Computed values

ferroelectric o-phase (Pca21) Hf0.5Zr0.5O2 (001) layer between two grounded Ti-terminated TiN (111) contacts, 8 cation planes thick, ordered alloy, rock-salt TiN strained to fit the film, abrupt single-domain model, polarization counted from cubic fluorite, polarized from bottom to top, with one added O atom in the bottom electrode, one per 79 Å², neutral cell by RPBE on r2SCAN+rVV10 geometries (remark: not checked against measurements; an electrode reconstructed; the defect may be spread over several sites; the film became distorted at an interface) -> oxygen insertion energy referenced to O2 at 0 K, uncorrected -3.96 eV